formula & symmetry & case & method & remark & result & measured \\
\hline
ordered WS$_{1.75}$Te$_{0.25}$ & P3m1 & [11$\bar{2}$0] axis strained uniaxially by +1.5% & PBE+D3(BJ) & - & volume 18.3 Å³ per atom & - \\
MgCdCr$_3$O$_8$ & P6$_3$mc & - & PBE+U & - & largest spin moment on one atom 2.270 μB & - \\
CdBe4Au3 & R3 & - & r²SCAN & - & volume 13.3 Å³ per atom & - \\
willemite-II Si$_3$N$_4$ & - & (111) plane strained biaxially by +2.4%, remaining dimensions unchanged & GFN1-xTB (tight binding) & - & energy relative to the unstrained cell 18.51 meV/atom; mean in-plane stress, positive in tension 11.27 GPa & - \\
MoNbSeTe$_3$ & P3m1 & - & r²SCAN & - & density of states within about 0.2 eV of the Fermi level 0.602 states/eV per atom & - \\
Ti3Pd4NiSi8 & Pm & -0.5% uniaxial strain along [100] & PET-OMat-S (machine-learned potential) & - & volume 14.6 Å³ per atom & - \\
GeSi$_3$C$_3$Sn & P3m1 & -1.5% (0001) biaxial strain & GGA-PBEsol & - & strain normal to the (0001) plane 0.681 % & - \\
Cu$_2$FI & P3m1 & - & GGA-PBEsol & without LO-TO splitting & highest zone-center phonon frequency 371 cm⁻¹ & - \\
CuAsTe & Pnma & - & r²SCAN & - & density of states within about 0.4 eV of the Fermi level 0.195 states/eV per atom & - \\
V$_3$WS$_4$Se$_4$ & P$\bar{6}$m2 & - & PBE+D3(BJ) & - & net magnetic moment 0.20 μB per atom & - \\
ZrSi$_4$C$_3$Ge$_2$ & R3m & - & r²SCAN & doubtful: it includes the strain energy of another functional's geometry & formation energy 0.05 eV per atom & - \\
4H-SnS$_2$ & P6$_3$mc & - & optB88-vdW & - & computed smallest direct gap 1.082 eV & SnS2 (CdI2 type, P-3m1): smallest direct gap = 2.88 eV (single crystal, forbidden direct transitions, optical absorption) \\
Ti2TaCo3 & Cm & - & GGA-PBEsol & - & density of states within about 0.4 eV of the Fermi level 0.993 states/eV per atom & - \\
Sn$_3$GeSi$_2$N$_8$ & Pm & under 4 GPa & r²SCAN & - & longest distance from Si to its first shell of neighbours 1.817 Å; change in volume -2.896 % & - \\
Y$_2$InGaO$_6$ & P$\bar{6}$m2 & - & GGA-PBE & - & computed band gap 2.40 eV & - \\
WTi3Si4 & Pm & +1% uniaxial strain along [100] & GGA-PBEsol & - & volume 14.3 Å³ per atom & - \\
TiTaSi2 & P-6m2 & - & MACE-MPA-0 (machine-learned potential) & - & volume 15.5 Å³ per atom & - \\
Ti$_3$C$_2$Si & P6$_3$/mmc & [1$\bar{1}$00] axis strained uniaxially by +1% & GGA-PBEsol & - & density of states within about 0.4 eV of the Fermi level 0.303 states/eV per atom; energy relative to the unstrained cell 1.190 meV/atom; uniaxial stress, positive in tension 3.425 GPa & - \\
ordered W$_{0.5}$Mo$_{0.5}$N & Pmma & - & GGA-PBEsol & doubtful: the cells may differ in a second way, such as a distortion that only some of them made, so their differences needn't come from the stated change & density 12.96 g/cm³; mean distance to the nearest neighbour 2.158 Å & - \\
CoCuSi$_2$ & Pmc2$_1$ & (001) plane strained biaxially by +2%, remaining dimensions unchanged & r²SCAN & - & density of states within about 0.2 eV of the Fermi level 0.299 states/eV per atom & - \\
Ga$_2$AlNP$_2$ & Imm2 & under 10 GPa & GGA-PBE & - & longest distance from P to its first shell of neighbours 2.281 Å; change in volume -8.166 % & - \\
Ta$_3$Ti$_2$WN$_6$ & P3 & -1.2% (0001) biaxial strain & CHGNet 0.3.0 (machine-learned potential) & - & volume 11.0 Å³ per atom & - \\
SrHfCu$_8$Ge$_2$ & Cmmm & - & PET-OMAD-S (machine-learned potential) & - & bulk modulus 117 GPa & - \\
MgPb$_2$O$_3$ & P4mm & - & LDA & doubtful & mean electron effective mass 0.41 electron masses & - \\